La$_3$Al$_2$O$_7$ (I4/mmm), Sr substitutional on La (9-fold site), 1 in 12 by DFT (PBEsol) => a 3.757 Å, length of lattice vector c 20.01 Å, ⟨d⟩ from the doped site to its 9 NNs 2.627 Å, volumetric strain based on volume per atom -0.186 %
HfZrGe$_2$O$_8$ (Pm), neutral Zr-on-Hf antisite defect, 48-atom cell, from the pure elements by OFR2 (remark: doubtful: it includes the strain energy of another functional's geometry) => E$_{form}$ 0.50 eV
Pt$_3$Ir$_2$Co (Cmmm) by MACE-MPA-0 (machine-learned potential) => Voigt–Reuss–Hill shear modulus 121.7 GPa, modulus of elasticity (Hill average) 320.6 GPa, highest phonon frequency at q = 0 for the cell used in the calculation 199.2 cm-1, Poisson's ratio (Voigt–Reuss–Hill average) 0.317, polycrystalline longitudinal sound velocity 4.819 km s⁻¹, transverse elastic wave velocity in the polycrystal 2.496 km s⁻¹
GeSi$_3$C$_3$Sn (P3m1), neutral C vacancy defect (site 2 of 6), 48-atom cell, from the pure elements by DFT (PBEsol) => E$_{form}$ 2.65 eV
Cd$_4$ZnSSe$_4$ (Imm2) by hybrid DFT (HSE06) => calculated E$_g$ 1.68 eV
HfTiN$_2$(010) surface (Pmmn), 6.6 Å film by DFT (r2SCAN) => surface energy per unit area 1.58 J/m2
Mg$_3$NiO$_4$ (Cmmm) by DFT (PBEsol) => K$_0$ 171 GPa
AuAlS$_2$ (C2/m) by DFT (LDA) => cell volume per atom 18.6 A^3/atom